Relaxed structures from a DFT study of these cases:
- an O vacancy with added N near the interface of amorphous Hf0.5Zr0.5O2 on amorphous SiO2
- an O vacancy near the interface of amorphous Hf0.5Zr0.5O2 on amorphous SiO2

They can include metastable forms and reference structures, such as a clean host or a free molecule. Learned potentials proposed many of the starting structures, and made any amorphous part.

A periodic cell (Hf20NO149Si35Zr20, charge +5), relaxed in r2SCAN:
225
Lattice="11 0 0 0 11 0 0 0 24.4819" pbc="T T T"
Si 7.769 2.302 0.109
O 6.839 3.67 0.17
O 0.342 8.764 0.334
O 1.058 3.248 0.563
O 6.8 1.177 0.874
O 9.136 2.725 0.915
Hf 4.112 7.607 0.901
Zr 10.462 4.647 0.959
O 8.607 5.711 1.133
O 1.598 0.112 1.189
O 6.042 8.015 1.279
Hf 10.69 10.397 1.293
O 8.804 8.577 1.429
Zr 7.102 9.948 1.471
O 3.824 0.744 1.814
O 8.858 0.105 1.949
Zr 2.055 1.988 2.029
O 3.071 8.934 2.249
O 0.437 5.856 2.348
O 4.056 3.199 2.422
Hf 5.56 1.814 2.521
O 3.249 6.492 2.459
O 0.094 1.377 2.642
Hf 7.673 4.832 2.717
O 7.26 2.857 2.85
Hf 9.218 1.863 2.944
O 5.663 10.689 2.928
O 9.615 4.094 2.993
O 0.173 9.015 2.955
O 5.816 5.38 3.357
Hf 1.681 7.597 3.365
Zr 9.306 8.237 3.417
Zr 3.859 4.889 3.528
O 7.598 9.305 3.469
Zr 3.593 10.361 3.54
O 1.528 3.456 3.593
O 8.18 6.546 3.844
O 2.471 0.986 3.945
Zr 0.115 4.9 4.192
O 8.427 0.717 4.487
O 5.587 1.542 4.609
O 10.879 7.042 4.567
O 2.106 5.736 4.688
O 2.735 8.605 4.816
Zr 6.615 10.34 4.87
O 10.379 2.875 5.074
O 7.522 4.375 5.13
Hf 1.374 2.151 5.215
O 3.668 3.605 5.257
Zr 6.691 6.277 5.289
O 6.141 8.276 5.421
O 4.57 10.252 5.397
O 4.562 6.203 5.515
O 9.35 8.959 5.507
O 0.425 0.397 5.677
Zr 9.413 0.007 6.101
O 10.264 5.168 6.199
Hf 4.295 8.341 6.212
Hf 4.734 2.155 6.252
Zr 8.858 3.588 6.335
Hf 2.974 5.219 6.516
Zr 10.151 7.319 6.474
O 2.726 1.357 6.671
O 7.388 10.676 6.735
O 8.09 6.603 6.847
O 1.392 3.569 7.009
O 8.88 1.729 7.115
O 0.712 8.547 7.106
O 6.419 2.868 7.34
Zr 1.335 10.513 7.287
O 1.274 6.118 7.375
O 3.596 6.879 7.693
O 3.932 3.788 7.754
O 4.963 0.854 7.942
O 10.361 10.589 7.946
O 2.99 9.475 8.007
O 5.296 8.742 8.075
Zr 7.294 1.056 8.318
O 9.177 4.205 8.347
O 5.968 5.674 8.251
Zr 0.139 4.786 8.426
Zr 2.452 2.397 8.529
Hf 1.871 7.666 8.622
O 9.911 6.794 8.743
Hf 7.945 6.021 8.857
O 1.514 0.633 8.987
Hf 5.592 3.729 9.077
Hf 4.642 10.353 9.15
Hf 5.076 7.196 9.325
O 6.651 10.449 9.503
O 1.047 3.344 9.587
O 8.922 1.177 9.71
O 7.04 7.529 9.844
O 6.565 2.19 9.907
O 1.006 6.112 9.93
O 0.747 8.93 9.873
O 3.938 2.609 9.965
Zr 10.576 10.887 9.974
O 7.306 4.53 10.086
O 3.213 7.328 10.2
Hf 8.428 2.919 10.732
O 4.768 5.335 10.673
Zr 10.499 7.493 10.654
O 9.361 9.303 10.719
O 5.024 8.883 10.923
Zr 7.364 9.342 11.036
O 4.114 0.114 11.177
O 0.076 1.198 11.337
O 10.065 3.968 11.262
O 8.899 6.6 11.545
Hf 2.512 6.079 11.64
Hf 0.694 3.018 11.657
O 2.457 4.12 11.832
N 5.487 5.169 11.829
Hf 4.056 2.158 11.913
Si 4.242 9.743 12.134
O 7.372 10.877 12.232
O 5.411 4.054 12.256
O 0.743 6.924 12.308
O 7.898 2.436 12.503
O 2.325 1.664 12.684
O 2.779 9.418 12.767
O 7.292 8.069 12.92
Si 7.068 1.202 13.14
O 5.48 1.569 13.063
Si 8.403 6.829 13.068
O 3.467 6.532 13.293
O 5.274 9.656 13.382
O 0.498 2.767 13.949
O 7.747 5.636 13.91
Si 0.259 6.992 13.901
O 9.698 7.399 13.871
Si 1.585 1.472 14.13
Si 6.303 8.666 14.164
Si 1.99 9.549 14.229
O 1.095 10.932 14.188
O 0.482 5.465 14.422
O 1.078 8.236 14.495
O 7.531 0.969 14.656
Si 4.277 6.339 14.69
O 5.547 7.372 14.718
O 4.729 4.774 14.787
O 9.367 3.878 14.887
Si 10.957 4.01 14.986
O 7.311 9.415 15.158
O 2.598 1.892 15.258
Si 8.144 4.858 15.305
O 3.054 9.657 15.41
Si 7.836 10.855 15.774
O 6.918 4.021 15.91
O 3.442 6.636 16.044
Si 5.317 3.993 16.112
O 9.392 10.93 16.224
O 4.84 2.462 16.293
O 8.687 5.918 16.401
O 0.502 3.805 16.458
Si 3.382 1.904 16.691
Si 3.45 9.893 16.969
O 7.043 0.145 17.138
O 5.016 9.598 17.095
O 0.43 1.272 17.175
O 3.321 0.451 17.328
O 4.703 4.756 17.399
Si 4.008 6.212 17.527
Si 10.014 0.563 17.596
Si 0.935 2.763 17.646
O 2.541 2.845 17.699
Si 8.848 5.816 18.024
O 5.206 7.179 17.962
O 2.578 9 17.965
Si 6.182 10.152 18.058
O 9.127 1.74 18.289
O 8.98 4.281 18.44
O 10.098 6.723 18.476
O 2.833 6.438 18.608
O 7.03 8.87 18.575
O 10.169 10.429 18.731
O 7.535 6.3 18.785
O 0.232 3.128 19.046
Si 6.43 7.417 18.968
Si 9.608 3.015 19.178
Si 2.491 7.935 19.183
O 5.699 10.974 19.366
O 1.013 7.959 19.758
Si 10.542 7.344 19.899
Si 9.6 10.165 20.23
O 3.524 8.368 20.373
O 9.604 8.563 20.425
O 5.924 7.311 20.499
O 8.11 10.727 20.473
Si 6.633 0.345 20.632
O 9.189 2.875 20.733
O 6.728 1.944 20.814
O 10.483 6.175 21.038
Si 4.552 7.536 21.309
O 10.552 10.947 21.296
Si 7.862 2.748 21.637
O 3.789 6.184 21.748
O 5.935 10.74 21.974
O 7.355 4.214 22.089
O 0.782 1.928 22.645
Si 10.622 6.566 22.601
O 0.957 7.541 22.631
Si 0.182 0.405 22.689
O 5.038 8.354 22.654
O 2.303 4.186 22.839
O 4.875 4.149 23.008
Si 3.608 5.156 22.985
O 1.497 10.341 22.953
O 8.108 1.941 23.052
O 9.3 7.322 23.119
Si 5.903 9.643 23.126
Si 6.389 4.577 23.334
Si 1.745 2.861 23.556
Si 1.342 8.76 23.588
O 10.786 5.325 23.651
O 6.524 6.117 23.725
O 7.33 9.294 23.829
O 10.281 0.2 23.996
O 2.934 1.882 24.12
O 2.885 8.761 24.136
O 3.604 6.023 24.351
Hf 7.913 7.331 24.439
Zr 3.191 10.905 24.448
O 5.117 10.225 24.457

A periodic cell (Hf20NO149Si35Zr20, charge +4, net moment 1 μB), relaxed in r2SCAN:
225
Lattice="11 0 0 0 11 0 0 0 24.4819" pbc="T T T"
Hf 7.876 7.323 0.002
Si 7.744 2.31 0.094
O 6.795 3.652 0.101
O 0.338 8.767 0.358
O 1.034 3.255 0.577
O 6.783 1.188 0.876
O 9.106 2.736 0.908
Hf 4.09 7.608 0.923
Zr 10.409 4.642 0.99
O 1.57 0.123 1.195
O 8.549 5.719 1.206
O 6.023 8.008 1.277
Hf 10.666 10.401 1.312
O 8.783 8.591 1.452
Zr 7.087 9.967 1.484
O 3.8 0.76 1.822
O 8.831 0.117 1.948
Zr 2.027 1.998 2.05
O 3.061 8.958 2.239
O 4.031 3.214 2.428
O 0.403 5.847 2.354
Hf 5.538 1.836 2.536
O 3.22 6.507 2.463
O 0.058 1.383 2.635
O 7.231 2.893 2.849
Hf 9.185 1.877 2.944
Hf 7.652 4.877 2.852
O 5.644 10.709 2.926
O 9.602 4.083 3.018
O 0.153 9.032 2.966
O 5.784 5.405 3.4
Hf 1.66 7.612 3.377
Zr 3.845 4.904 3.545
Zr 9.28 8.259 3.453
O 7.572 9.332 3.482
O 1.502 3.459 3.599
Zr 3.572 10.374 3.551
O 8.159 6.595 3.946
O 2.438 0.992 3.951
Zr 0.101 4.906 4.212
O 8.41 0.751 4.493
O 5.555 1.564 4.614
O 10.874 7.053 4.568
O 2.093 5.745 4.685
O 2.715 8.619 4.807
Zr 6.591 10.368 4.885
O 10.38 2.904 5.114
O 7.535 4.419 5.14
Hf 1.371 2.176 5.239
O 3.646 3.625 5.257
O 4.553 10.257 5.387
O 4.54 6.238 5.543
Zr 6.683 6.31 5.452
O 6.138 8.296 5.456
O 9.363 8.995 5.505
O 0.402 0.437 5.689
Zr 9.388 0.028 6.121
O 10.25 5.181 6.218
Hf 4.276 8.365 6.24
Hf 4.747 2.2 6.293
Zr 8.842 3.6 6.375
Hf 2.961 5.238 6.53
Zr 10.181 7.339 6.485
O 2.709 1.38 6.69
O 7.37 10.713 6.734
O 8.158 6.702 6.884
O 1.393 3.609 7.021
O 8.869 1.751 7.141
O 0.701 8.604 7.1
O 6.414 2.9 7.321
O 1.247 6.177 7.323
Zr 1.321 10.559 7.293
O 3.929 3.784 7.739
O 3.584 6.874 7.72
O 4.964 0.841 7.929
O 2.992 9.509 7.924
O 10.333 10.619 7.956
O 6.069 5.717 8.119
O 5.276 8.737 8.077
Zr 7.246 1.123 8.331
O 9.181 4.225 8.378
Zr 0.15 4.817 8.409
Zr 2.444 2.412 8.549
Hf 1.879 7.715 8.603
O 9.974 6.79 8.776
Hf 7.974 6.071 8.901
O 1.498 0.652 9.003
Hf 4.645 10.333 9.14
Hf 5.521 3.89 9.154
Hf 5.039 7.151 9.369
O 6.65 10.48 9.495
O 1.024 3.358 9.597
O 8.888 1.212 9.738
O 0.726 8.959 9.85
O 6.535 2.282 9.89
O 1.118 6.099 9.88
O 7.024 7.549 9.851
O 3.918 2.568 9.97
Zr 10.539 10.894 9.981
O 7.283 4.61 10.116
O 4.411 5.363 10.234
O 3.178 7.606 10.202
Hf 8.389 2.962 10.737
Zr 10.589 7.489 10.687
O 9.38 9.289 10.755
O 5.11 8.878 10.96
Zr 7.368 9.353 11.008
O 4.127 0.089 11.185
O 10.054 3.952 11.314
O 0.062 1.185 11.351
Hf 2.743 5.964 11.434
O 8.921 6.575 11.472
Hf 0.689 2.999 11.662
Hf 3.997 2.139 11.919
O 2.513 3.996 11.855
Si 4.277 9.722 12.14
O 5.471 4.018 12.181
O 0.873 6.837 12.238
O 7.342 10.881 12.229
N 5.864 5.073 12.424
O 7.868 2.445 12.514
O 2.296 1.558 12.681
O 2.813 9.412 12.774
O 7.353 8.053 12.907
Si 8.478 6.821 13.008
Si 7.039 1.201 13.137
O 5.455 1.596 13.075
O 3.539 6.474 13.186
O 5.295 9.626 13.409
O 9.811 7.382 13.748
Si 0.368 6.921 13.805
O 7.857 5.632 13.897
O 0.5 2.705 13.964
Si 1.578 1.403 14.133
Si 6.341 8.623 14.144
Si 2.021 9.5 14.223
O 1.089 10.863 14.225
O 0.507 5.403 14.384
O 1.157 8.153 14.468
Si 4.302 6.294 14.604
O 7.498 0.939 14.657
O 5.594 7.307 14.67
O 4.724 4.716 14.753
O 9.391 3.837 14.927
Si 10.985 3.969 14.979
O 2.611 1.845 15.244
O 7.331 9.371 15.163
Si 8.188 4.85 15.308
O 3.083 9.633 15.407
Si 7.829 10.824 15.766
O 6.928 4.035 15.878
O 3.472 6.611 15.966
Si 5.327 3.967 16.084
O 9.387 10.923 16.215
O 4.864 2.432 16.278
O 8.713 5.914 16.405
O 0.54 3.792 16.454
Si 3.401 1.875 16.671
Si 3.454 9.872 16.964
O 7.048 0.095 17.144
O 5.011 9.558 17.129
O 0.436 1.256 17.159
O 3.343 0.43 17.326
O 4.695 4.73 17.361
Si 4.018 6.197 17.459
Si 10.019 0.551 17.583
Si 0.957 2.741 17.635
O 2.564 2.813 17.687
O 5.232 7.137 17.911
O 2.54 8.993 17.939
Si 8.865 5.804 18.028
Si 6.183 10.117 18.077
O 9.138 1.729 18.282
O 9.013 4.267 18.43
O 2.841 6.433 18.537
O 10.103 6.717 18.496
O 7.019 8.833 18.611
O 10.18 10.422 18.725
O 7.543 6.265 18.783
O 0.256 3.1 19.038
Si 6.42 7.368 18.961
Si 2.493 7.914 19.146
Si 9.631 2.999 19.173
O 5.708 10.958 19.375
O 1.035 7.905 19.771
Si 10.55 7.33 19.922
Si 9.616 10.168 20.229
O 3.546 8.366 20.309
O 9.633 8.569 20.436
O 5.888 7.22 20.479
O 8.121 10.717 20.462
Si 6.648 0.342 20.633
O 9.211 2.866 20.726
O 6.75 1.944 20.787
O 10.453 6.173 21.069
Si 4.532 7.533 21.289
O 10.558 10.962 21.292
Si 7.876 2.747 21.625
O 3.71 6.227 21.757
O 7.359 4.215 22.048
O 5.961 10.764 21.987
Si 10.581 6.573 22.635
O 5.037 8.38 22.602
Si 0.168 0.407 22.703
O 0.759 1.933 22.663
O 0.921 7.544 22.651
O 2.28 4.194 22.858
O 4.862 4.182 22.924
O 8.112 1.939 23.039
Si 3.584 5.172 22.981
O 1.482 10.341 22.965
Si 5.896 9.652 23.126
O 9.266 7.335 23.154
Si 6.378 4.581 23.285
Si 1.724 2.867 23.576
Si 1.327 8.76 23.605
O 10.736 5.326 23.678
O 6.526 6.119 23.686
O 7.311 9.291 23.844
O 10.258 0.186 23.997
O 2.916 1.882 24.118
O 2.877 8.753 24.129
O 3.617 6.017 24.359
O 5.096 10.227 24.45
Zr 3.17 10.907 24.472

A periodic cell (Hf20NO149Si35Zr20, charge +5), relaxed in HSE06:
225
Lattice="11 0 0 0 11 0 0 0 24.4819" pbc="T T T"
Si 7.765 2.298 0.114
O 6.821 3.649 0.168
O 0.349 8.778 0.338
O 1.056 3.244 0.574
O 6.815 1.169 0.892
O 9.127 2.73 0.92
Hf 4.106 7.598 0.919
Zr 10.466 4.647 0.967
O 8.615 5.694 1.145
O 1.624 0.111 1.203
O 6.024 8.037 1.284
Hf 10.716 10.41 1.302
O 8.777 8.551 1.446
Zr 7.106 9.934 1.48
O 3.832 0.742 1.825
O 8.872 0.085 1.941
Zr 2.062 1.983 2.037
O 3.073 8.922 2.273
O 4.059 3.196 2.44
O 0.446 5.828 2.354
Hf 5.564 1.807 2.528
O 3.253 6.481 2.475
O 0.098 1.37 2.628
Hf 7.691 4.821 2.739
Hf 9.216 1.845 2.925
O 7.267 2.849 2.861
O 5.669 10.682 2.926
O 9.629 4.084 2.999
O 0.162 8.999 2.951
O 5.824 5.366 3.373
Hf 1.682 7.591 3.376
Zr 9.303 8.241 3.42
Zr 3.87 4.882 3.536
O 7.604 9.314 3.473
Zr 3.597 10.359 3.534
O 1.534 3.439 3.599
O 8.17 6.559 3.836
O 2.47 0.973 3.94
Zr 0.133 4.891 4.189
O 8.441 0.705 4.481
O 5.584 1.522 4.613
O 10.87 7.031 4.555
O 2.108 5.723 4.689
O 2.729 8.601 4.82
Zr 6.612 10.332 4.863
O 10.4 2.881 5.08
O 7.55 4.389 5.129
Hf 1.378 2.138 5.216
O 3.693 3.616 5.258
Zr 6.692 6.284 5.267
O 6.142 8.269 5.413
O 4.576 10.228 5.368
O 4.566 6.207 5.511
O 9.364 8.954 5.501
O 0.422 0.394 5.689
Zr 9.406 0.007 6.098
O 10.278 5.176 6.184
Hf 4.294 8.326 6.199
Hf 4.732 2.145 6.255
Zr 8.885 3.586 6.311
Hf 2.979 5.209 6.519
Zr 10.146 7.317 6.459
O 2.729 1.358 6.674
O 7.399 10.668 6.719
O 8.085 6.603 6.818
O 1.399 3.574 6.999
O 8.857 1.728 7.09
O 0.699 8.535 7.109
O 6.404 2.845 7.345
Zr 1.318 10.5 7.287
O 1.284 6.109 7.389
O 3.591 6.879 7.684
O 3.922 3.764 7.755
O 4.992 0.816 7.917
O 10.356 10.588 7.933
O 2.978 9.475 8.008
O 5.287 8.72 8.072
O 5.948 5.653 8.244
Zr 7.286 1.039 8.302
O 9.185 4.213 8.296
Zr 0.131 4.806 8.419
Zr 2.425 2.404 8.518
Hf 1.867 7.668 8.624
O 9.885 6.788 8.722
Hf 7.931 5.996 8.806
O 1.488 0.643 8.954
Hf 5.584 3.7 9.074
Hf 4.653 10.33 9.132
Hf 5.073 7.173 9.318
O 6.656 10.43 9.5
O 1.032 3.365 9.557
O 8.918 1.174 9.681
O 7.042 7.497 9.827
O 6.546 2.155 9.903
O 0.961 6.157 9.931
O 0.735 8.941 9.863
O 3.911 2.577 9.953
O 7.315 4.494 10.037
Zr 10.572 10.899 9.955
O 3.215 7.29 10.193
Zr 10.464 7.518 10.625
Hf 8.415 2.893 10.718
O 4.822 5.295 10.67
O 9.345 9.314 10.672
O 5.026 8.855 10.919
Zr 7.364 9.309 11.018
O 4.113 0.07 11.17
O 10.043 3.956 11.216
O 0.104 1.199 11.3
Hf 0.682 3.041 11.633
O 8.916 6.641 11.587
Hf 2.431 6.154 11.678
O 2.342 4.23 11.791
N 5.413 5.125 11.831
Hf 4.124 2.069 11.884
Si 4.248 9.706 12.133
O 5.363 3.994 12.223
O 7.406 10.823 12.224
O 0.674 7.007 12.318
O 7.929 2.384 12.492
O 2.368 1.745 12.683
O 2.786 9.404 12.773
O 7.277 8.066 12.925
O 5.529 1.498 13.05
Si 7.117 1.148 13.131
Si 8.401 6.848 13.102
O 3.437 6.541 13.317
O 5.273 9.644 13.378
O 0.512 2.805 13.932
O 7.749 5.646 13.928
Si 0.224 7.044 13.921
O 9.664 7.431 13.938
Si 1.608 1.521 14.115
O 1.127 10.978 14.145
Si 6.297 8.659 14.17
Si 1.988 9.578 14.229
O 0.468 5.508 14.414
O 1.053 8.286 14.503
O 7.587 0.93 14.643
Si 4.265 6.338 14.696
O 5.531 7.374 14.719
O 4.731 4.782 14.798
O 9.376 3.897 14.883
Si 10.963 4.044 14.974
O 7.304 9.398 15.168
O 2.592 1.919 15.269
Si 8.146 4.86 15.316
O 3.036 9.684 15.422
Si 7.851 10.83 15.781
O 6.918 4.021 15.91
Si 5.319 4.003 16.119
O 3.435 6.632 16.051
O 4.83 2.477 16.307
O 9.398 10.901 16.255
O 0.511 3.83 16.442
O 8.686 5.905 16.421
Si 3.371 1.925 16.703
Si 3.432 9.917 16.981
O 7.039 0.141 17.125
O 4.995 9.626 17.113
O 0.415 1.302 17.167
O 3.299 0.473 17.337
O 4.712 4.767 17.407
Si 4.01 6.218 17.528
Si 10.021 0.571 17.608
Si 0.922 2.79 17.636
O 2.526 2.865 17.706
Si 8.835 5.812 18.042
O 5.203 7.192 17.952
O 2.567 9.015 17.973
Si 6.174 10.168 18.06
O 9.125 1.741 18.296
O 8.938 4.279 18.467
O 10.092 6.702 18.502
O 2.839 6.448 18.608
O 7.009 8.884 18.583
O 7.527 6.321 18.786
O 10.209 10.454 18.751
O 0.214 3.157 19.03
Si 6.417 7.429 18.966
Si 9.596 3.019 19.183
Si 2.49 7.941 19.183
O 5.719 0.003 19.365
O 1.013 7.95 19.753
Si 10.545 7.342 19.912
Si 9.625 10.173 20.237
O 3.515 8.372 20.376
O 9.618 8.572 20.422
O 5.906 7.309 20.492
O 8.137 10.742 20.463
Si 6.658 0.35 20.63
O 9.197 2.873 20.741
O 6.741 1.946 20.828
O 10.493 6.188 21.063
Si 4.544 7.541 21.309
O 10.573 10.94 21.316
Si 7.873 2.748 21.649
O 3.784 6.193 21.757
O 5.972 10.725 21.961
O 7.365 4.211 22.102
O 0.812 1.928 22.648
Si 10.632 6.579 22.623
O 0.964 7.556 22.648
O 5.039 8.363 22.645
Si 0.208 0.41 22.699
O 2.312 4.186 22.858
O 4.879 4.155 22.995
Si 3.614 5.161 22.988
O 1.524 10.348 22.967
O 8.115 1.941 23.062
O 9.306 7.327 23.134
Si 5.908 9.645 23.122
Si 6.39 4.568 23.339
Si 1.755 2.864 23.574
Si 1.355 8.771 23.602
O 10.797 5.345 23.679
O 6.53 6.101 23.747
O 7.32 9.282 23.847
O 10.314 0.213 24.005
O 2.936 1.888 24.154
O 2.893 8.771 24.162
O 3.615 6.021 24.355
Hf 7.916 7.322 24.447
O 5.115 10.258 24.429
Zr 3.2 10.916 24.453

A periodic cell (Hf20NO149Si35Zr20, charge +5), relaxed in HSE06:
225
Lattice="11 0 0 0 11 0 0 0 24.4819" pbc="T T T"
Si 7.747 2.293 0.113
O 6.792 3.63 0.13
O 0.372 8.76 0.358
O 1.056 3.234 0.582
O 6.802 1.166 0.903
O 9.106 2.725 0.927
Hf 4.101 7.579 0.937
Zr 10.442 4.621 0.991
O 1.605 0.111 1.194
O 8.59 5.683 1.193
O 6.02 8.012 1.286
Hf 10.703 10.388 1.296
O 8.778 8.543 1.463
Zr 7.097 9.924 1.487
O 3.808 0.733 1.841
O 8.857 0.072 1.93
Zr 2.038 1.97 2.055
O 3.056 8.904 2.28
O 0.427 5.797 2.376
Hf 5.545 1.798 2.54
O 4.045 3.19 2.465
O 3.243 6.456 2.482
O 0.072 1.355 2.633
Hf 7.683 4.828 2.813
Hf 9.189 1.827 2.921
O 7.242 2.854 2.874
O 5.648 10.663 2.921
O 9.616 4.057 3.024
O 0.152 8.978 2.963
O 5.815 5.368 3.433
Hf 1.669 7.568 3.384
Zr 9.292 8.229 3.445
O 7.588 9.298 3.48
Zr 3.572 10.339 3.545
O 1.498 3.413 3.615
Zr 3.868 4.875 3.566
O 8.16 6.561 3.908
O 2.434 0.946 3.957
Zr 0.113 4.864 4.214
O 8.427 0.688 4.478
O 5.552 1.498 4.614
O 10.862 7 4.575
O 2.097 5.698 4.7
O 2.714 8.566 4.827
Zr 6.581 10.312 4.857
O 10.385 2.877 5.123
Hf 1.351 2.118 5.234
O 7.568 4.395 5.156
O 3.642 3.588 5.276
Zr 6.689 6.276 5.362
O 6.13 8.248 5.439
O 4.553 10.198 5.369
O 9.377 8.945 5.508
O 4.551 6.183 5.552
O 0.385 0.383 5.714
Zr 9.367 10.984 6.102
Hf 4.276 8.307 6.229
Hf 4.708 2.13 6.267
O 10.257 5.143 6.252
Zr 8.863 3.571 6.362
Hf 2.948 5.188 6.539
Zr 10.178 7.298 6.475
O 2.671 1.327 6.708
O 7.367 10.645 6.698
O 8.143 6.653 6.88
O 1.376 3.56 7.05
O 8.82 1.71 7.099
O 0.694 8.544 7.117
O 6.338 2.843 7.29
Zr 1.294 10.504 7.308
O 1.245 6.117 7.37
O 3.584 6.816 7.729
O 3.894 3.734 7.769
O 4.941 0.783 7.928
O 2.964 9.468 7.95
O 10.327 10.55 7.954
O 5.25 8.672 8.092
O 6.067 5.626 8.194
Zr 7.186 1.054 8.257
O 9.136 4.168 8.402
Zr 2.415 2.377 8.533
Zr 0.133 4.797 8.456
Hf 1.878 7.667 8.619
O 9.963 6.736 8.811
Hf 7.986 6.042 8.867
O 1.436 0.63 9.022
Hf 5.511 3.815 9.12
Hf 4.617 10.273 9.143
Hf 5.054 7.091 9.376
O 6.601 10.439 9.474
O 8.801 0.984 9.602
O 1.066 3.362 9.612
O 6.67 2.32 9.812
O 1.111 6.079 9.912
O 7.042 7.505 9.853
O 0.72 8.92 9.864
Zr 10.503 10.867 9.933
O 3.93 2.504 9.96
O 3.205 7.513 10.207
O 7.319 4.608 10.272
O 4.506 5.28 10.351
Hf 8.591 2.77 10.645
Zr 10.596 7.46 10.716
O 9.378 9.288 10.747
O 5.104 8.855 10.979
Zr 7.37 9.365 10.989
O 4.055 0.043 11.182
O 10.635 1.464 11.189
O 10.059 4.111 11.164
Hf 2.772 5.922 11.462
O 8.954 6.675 11.619
Hf 0.61 3.084 11.661
N 6.5 5.281 11.77
Hf 3.829 2.062 11.873
O 2.535 3.929 11.878
Si 4.258 9.696 12.146
O 7.258 10.922 12.157
O 0.886 6.839 12.265
O 7.967 2.412 12.419
O 2.051 1.471 12.541
O 6.277 4.474 12.471
O 2.807 9.392 12.801
O 5.464 1.829 12.873
Si 7.002 1.266 13.042
O 7.397 8.194 12.955
Si 8.534 6.987 13.143
O 3.588 6.472 13.159
O 5.276 9.715 13.408
Si 0.407 6.93 13.842
O 9.886 7.492 13.861
O 0.439 2.703 13.954
O 7.862 5.835 14.03
Si 1.49 1.372 14.076
Si 6.328 8.729 14.155
O 1.049 10.822 14.233
Si 2.032 9.49 14.258
O 0.505 5.388 14.36
O 1.247 8.108 14.523
O 7.372 1.002 14.587
Si 4.335 6.346 14.592
O 5.584 7.397 14.621
O 4.812 4.792 14.7
O 9.34 3.899 14.836
Si 10.929 3.98 14.962
O 2.636 1.823 15.075
O 7.281 9.471 15.197
Si 8.202 4.928 15.356
O 3.091 9.674 15.428
Si 7.745 10.95 15.754
O 6.946 4.103 15.912
O 3.508 6.645 15.948
Si 5.34 4.019 16.05
O 9.301 0.06 16.197
O 4.839 2.49 16.153
Si 3.381 1.925 16.538
O 0.419 3.802 16.451
O 8.816 5.897 16.475
Si 3.431 9.941 16.988
O 6.953 0.208 17.123
O 0.414 1.273 17.132
O 4.969 9.596 17.204
O 3.335 0.514 17.258
O 4.672 4.744 17.325
Si 4.069 6.241 17.439
O 2.528 2.88 17.516
Si 9.986 0.601 17.577
Si 0.929 2.758 17.599
O 5.341 7.122 17.836
O 2.507 9.093 17.977
Si 8.947 5.827 18.096
Si 6.168 10.189 18.09
O 9.149 1.781 18.315
O 2.912 6.527 18.517
O 10.215 6.709 18.524
O 9.03 4.308 18.561
O 7.028 8.91 18.582
O 10.155 10.45 18.692
O 7.647 6.379 18.815
Si 6.473 7.428 18.93
O 0.294 3.102 19.034
Si 9.673 3.018 19.23
Si 2.528 7.982 19.157
O 5.734 0.011 19.408
O 1.094 7.926 19.822
Si 10.615 7.345 19.95
Si 9.649 10.181 20.215
O 3.585 8.412 20.316
O 5.905 7.258 20.43
O 9.682 8.584 20.422
O 8.16 10.727 20.481
Si 6.693 0.363 20.655
O 6.807 1.961 20.812
O 9.281 2.851 20.786
O 10.505 6.187 21.092
Si 4.568 7.551 21.271
O 10.617 10.959 21.272
Si 7.93 2.746 21.662
O 3.76 6.235 21.744
O 6.013 10.775 22.004
O 7.418 4.211 22.097
O 5.079 8.385 22.588
Si 0.221 0.396 22.687
O 0.825 1.916 22.663
Si 10.632 6.569 22.657
O 0.974 7.531 22.678
O 2.322 4.188 22.866
O 4.896 4.182 22.911
Si 3.622 5.176 22.962
O 1.533 10.329 22.966
O 8.131 1.926 23.071
Si 5.923 9.654 23.126
O 9.312 7.328 23.162
Si 6.404 4.567 23.304
Si 1.766 2.862 23.583
Si 1.371 8.756 23.616
O 10.777 5.327 23.706
O 6.549 6.096 23.723
O 7.323 9.273 23.866
O 10.314 0.172 23.981
O 2.95 1.885 24.154
O 2.913 8.759 24.163
O 3.646 6.014 24.344
O 5.114 10.246 24.434
Hf 7.913 7.307 24.47
Zr 3.2 10.914 24.461
